First-principles data

1. MoSi (P4/nmm): r2SCAN+D3(BJ) density of states within about 0.4 eV of the Fermi level 0.333 states/eV per atom
2. LaPt (Fm-3m), (110) surface, 12.6 Å film: sX-LDA work function 3.39 eV
3. CuAg2PS4 (100) (I-4), 13.8 Å thin film: PET-OMAD-S+D3(BJ) (machine-learned potential) surface energy 0.80 J/m²
4. ZnRu2W (110) (Fm-3m), 8.6 Å thin film: DFT (r2SCAN) density of states within about 0.2 eV of the Fermi level 0.579 states/eV per atom
5. Gd2SCl4 (C2/c): DFT (PBEsol) lattice constant a 14.88 Å, lattice constant b 6.294 Å, lattice constant c 6.900 Å, density 5.066 g/cm³, mean distance to the nearest neighbour 2.722 Å, β of the conventional cell 97.86 °
6. AgCuN2C2O2 (P-1): TM (remark: doubtful: it includes the strain energy of another functional's geometry) energy of mixing from AgNCO and CuNCO in the Cmcm structure -5.268 meV/atom
7. GaZnMn4C2 (P-6m2), neutral point defect v_C, cell size N_atoms = 32: DFT (r2SCAN) density of states within about 0.4 eV of the Fermi level 0.400 states/eV per atom, spin polarisation near the Fermi level -30.66 %, net spin moment of the cell 42.1 μB, largest spin moment on one atom 3.039 μB
8. KRbSe2O8F2 (P1): DFT (PBEsol) (remark: doubtful) mean electron effective mass 2.69 electron masses
9. ordered Cd0.25Hg0.75Se0.5Te0.5 (11-20) (R3m), 4.5 Å thin film: DFT (PBEsol) electron affinity 3.86 eV
10. BaAlSnH (P3m1), (11-20) surface, 4.6 Å film: DFT (r2SCAN) ionization potential 3.72 eV
11. CrSbS3 (001) (Pnma), 18.8 Å thin film: DFT (PBEsol) net magnetic moment 0.60 μB per atom
12. CsRbH2 (P4/mmm): HSE06@PBE calculated widest gap near the Fermi level 3.392 eV, calculated gap between filled and empty levels 3.392 eV
13. Al2Cu4Y (I4/mmm): DFT (PBEsol) formation energy -0.36 eV per atom
14. CuCsSe (100) (Cmcm), 8.2 Å thin film: DFT (PBEsol) ionization potential 2.80 eV
15. Cu2CaGeS4 (100) (I-42m), 14.5 Å thin film: SG4 (remark: doubtful: it includes the strain energy of another functional's geometry) surface energy 0.68 J/m²
16. Ga5Mg (100) (C2/m), 9.1 Å thin film: DFT (PBEsol) surface energy 0.66 J/m²
17. ε-InAu3 (001), 10.3 Å thin film: optB88-vdW density of states within about 0.2 eV of the Fermi level 0.341 states/eV per atom
18. Sc2SbTe (R-3m), neutral point defect v_Sc, 28-atom cell, μi = μi(pure element): DFT (r2SCAN) formation energy 1.25 eV
19. In2TeSe (R-3m), neutral Se-on-Te antisite, 28-atom cell: DFT-LDA density of states within about 0.4 eV of the Fermi level 0.486 states/eV per atom
20. Sc2CF2 (R-3m): SevenNet-l3i5+D3(BJ) (machine-learned potential) elastic constant C44 21.37 GPa, Poisson's ratio (Hill average) 0.280
21. HfZr2N2O3 (Cm), neutral N vacancy (site 3 of 4), 32-atom cell, from the pure elements: DFT (r2SCAN) formation energy 4.74 eV
22. ordered Mg0.2Cd0.4Hg0.4S (100) (I-4m2), 6.2 Å thin film: PET-OMat-S (machine-learned potential) surface energy 0.34 J/m²
23. Sn2CoZr6 (P-62m): optB86b-vdW density of states within about 0.4 eV of the Fermi level 1.077 states/eV per atom
24. ZnCsI3 (110) (C2/m), 8.2 Å thin film: DFT (PBEsol) surface energy 0.08 J/m²